With r2SCAN molecular dynamics, we obtain for the recoil ejection of Br from the surface of Br/Mo(110) at a coverage of 1.2 atoms/nm² (4.379 eV Br recoil perpendicular to and away from the surface, outermost site, 3 Br–Mo surface bonds, cell area 0.84 nm², 0 K, one run) a net potential-energy increase ΔEp after 16.61 fs of 0.61 eV, a net potential-energy increase ΔEp after 35.69 fs of 1.57 eV, a net potential-energy increase ΔEp after 54.23 fs of 2.27 eV, a net potential-energy increase ΔEp after 80.84 fs of 2.96 eV, a net potential-energy increase ΔEp after 113.35 fs of 3.39 eV and a net potential-energy increase ΔEp after 149.35 fs of 3.58 eV. With r2SCAN molecular dynamics, we obtain for the recoil ejection of H from the surface of (100) silicon substrate, originally bare with buckled dimers in a p(2×2) pattern, that has taken up 1.7 × 10¹⁴ H atoms cm⁻² (outward normal impulse on an outermost hydrogen atom bound to 1 surface silicon atom, recoil energy 3.689 eV, one trajectory in a 1.18 nm² simulation cell at 0 K) a net potential-energy increase ΔEp after 2.14 fs of 1.10 eV, a net potential-energy increase ΔEp after 4.95 fs of 2.46 eV, a net potential-energy increase ΔEp after 9.16 fs of 3.10 eV and a net potential-energy increase ΔEp after 15.16 fs of 3.36 eV. With r2SCAN molecular dynamics, we obtain for the recoil ejection of F from the surface of (101) surface of α-cristobalite SiO₂ bearing 4.9 single silanols per nm², with 4.9 HF per nm² added (kick along the outward normal to the F atom, which has no covalent bonds to the surface and lies 1.97 Å below the highest atom, 1.63 nm² cell at 0 K, one trajectory after a recoil of 3.608 eV) (remark: may be off, as the trajectory didn't conserve energy well) a net potential-energy increase ΔEp after 8.79 fs of 0.92 eV, a net potential-energy increase ΔEp after 23.79 fs of 0.62 eV, a net potential-energy increase ΔEp after 39.16 fs of 1.04 eV, a net potential-energy increase ΔEp after 53.6 fs of 1.77 eV, a net potential-energy increase ΔEp after 68.94 fs of 1.70 eV and a net potential-energy increase ΔEp after 84.17 fs of 1.98 eV. Calculations on the recoil ejection of Hf from the surface of hydroxylated monoclinic HfO₂(1̄11) (2.3 terminal and 2.3 bridging OH per nm²) with OH replaced by F at 4.6 per nm² (0 K, 1.31 nm² cell, one trajectory: Hf kicked outward along the normal with 22.85 eV, 5 Hf-O and 2 Hf-F bonds to the surface, 1.19 Å below the topmost atom) with r2SCAN molecular dynamics yield a net potential-energy increase ΔEp after 10.35 fs of 1.79 eV, a net potential-energy increase ΔEp after 22.14 fs of 4.90 eV, a net potential-energy increase ΔEp after 35.44 fs of 7.53 eV, a net potential-energy increase ΔEp after 48.32 fs of 10.34 eV, a net potential-energy increase ΔEp after 67.9 fs of 12.37 eV and a net potential-energy increase ΔEp after 95.57 fs of 12.62 eV. With r2SCAN molecular dynamics, we obtain for the recoil ejection of H from the surface of amorphous InGaZnO₄ bearing OH, in a rearranged configuration (outward normal impulse on an outermost hydrogen atom bound to 1 surface oxygen atom, recoil energy 6.049 eV, one trajectory in a 1.16 nm² simulation cell at 0 K) (remark: a learned potential made the glass) a net potential-energy increase ΔEp after 1.67 fs of 1.80 eV, a net potential-energy increase ΔEp after 3.85 fs of 3.89 eV, a net potential-energy increase ΔEp after 7.53 fs of 4.85 eV and a net potential-energy increase ΔEp after 15.1 fs of 5.14 eV. With r2SCAN molecular dynamics, we obtain for one impact of a neutral 15 eV Ar atom on TiN(100) surface without adsorbates (along the surface normal, aimed 0.1 Å off the outermost atom (N), line of flight 0.10 Å from N at the top and 0.10 Å from Ti 2.2 Å down from the top, substrate at 0 K, depths positive below the host's highest atom, negative above) (remark: one trajectory, not a mean) a net potential-energy increase ΔEp after 1.3 fs of -0.03 eV, a net potential-energy increase ΔEp after 8.9 fs of 0.08 eV, a net potential-energy increase ΔEp after 16.7 fs of 1.13 eV, a net potential-energy increase ΔEp after 25.2 fs of 5.11 eV, a net potential-energy increase ΔEp after 44.6 fs of 10.13 eV and a net potential-energy increase ΔEp after 47.2 fs of 10.44 eV. Calculations on one impact of a neutral 25 eV H atom on F-bearing amorphous Al₂O₃, rearranged (incident along the surface normal, aim point 0.1 Å from the topmost Al, trajectory 0.84 Å from F (1.3 Å above the top) and 0.10 Å from a top Al, T = 0 K, depth measured down from the topmost host atom (negative above)) with r2SCAN molecular dynamics (remark: one trajectory, not a mean; a learned potential made the glass) yield a net potential-energy increase ΔEp after 56 fs of 1.81 eV. Calculations on the recoil ejection of SiH from the surface of β-Si₃N₄(0001) with 6.0 Si–H bonds and 6.0 NH groups per nm² (19.9 eV of recoil energy imparted along the outward normal to the entire SiH moiety, attached via 3 Si–N bonds with its Si lying 1.16 Å beneath the topmost atom, 1.50 nm² simulation cell, 0 K, single run) with r2SCAN molecular dynamics (remark: may be off, as the trajectory didn't conserve energy well) yield a net potential-energy increase ΔEp after 225.44 fs of 14.23 eV, a net potential-energy increase ΔEp after 270.78 fs of 14.60 eV and a net potential-energy increase ΔEp after 409.26 fs of 15.23 eV.